NaMgCrCl6 (space group P-31c) by r2SCAN+U shifted to the HSE06 gap → refractive index at long wavelengths 1.77, electronic permittivity 3.13, refractive index at 589 nm 1.81, birefringence at long wavelengths 0.025, birefringence at 589 nm 0.029, Abbe number 28